DFT results

With r2SCAN+SOC, we obtain for neutral Ca on the La site (Ca_La) in Al1 Ca2 La1 N1 (P4/mmm) (30-atom cell, from the pure elements) a formation enthalpy of 0.60 eV.
With MACE-MPA-0 (machine-learned potential), we obtain for a neutral Au-site vacancy (V_Au) (site 2 of 7) in Au11 Pt1 Sr1 (P-1) (26-atom cell, from the pure elements) a formation enthalpy of 0.60 eV.
With DFT (PBEsol), we obtain for a neutral Mg-site vacancy (V_Mg) in Cu5 Mg1 Sc4 (P4/mmm) (40-atom cell, from the pure elements) (remark: doubtful) a formation enthalpy of 1.94 eV.
Calculations on a neutral H interstitial (H_i) in I1 Mn1 O6 Rb1 (P312) (27-atom cell, from the pure elements) with HSE06 hybrid DFT (remark: doubtful: it includes the strain energy of another functional's geometry) yield a formation enthalpy of 0.07 eV.
Calculations on a neutral Ga-site vacancy (V_Ga) (4-fold site) in Au3 Ga6 Sr2 (P31m) (33-atom cell, from the pure elements) with r2SCAN+SOC (remark: doubtful: it includes the strain energy of another functional's geometry) yield a formation enthalpy of 1.28 eV.
Calculations on neutral Se on the S site (Se_S) (site 1 of 6) in Cd4 Hg3 S6 Se1 (R3m) (42-atom cell, from the pure elements) with DFT (PBEsol) yield a formation enthalpy of 0.16 eV.
Calculations on neutral interstitial As (As_i) in ordered CaCuAs0.5Sb0.5 (P-6m2) (24-atom cell, from the pure elements) with MACE-MPA-0 (machine-learned potential) yield a formation enthalpy of 1.26 eV.
With DFT (PBEsol), we obtain for a neutral Al-site vacancy (V_Al) (next to 3 As and 1 Sb) in Al2 As4 In5 Sb3 (Cm) (28-atom cell, from the pure elements) (remark: doubtful: it relaxed to a cell whose proportions differ from the given one's by over 8%) a formation enthalpy of 2.74 eV.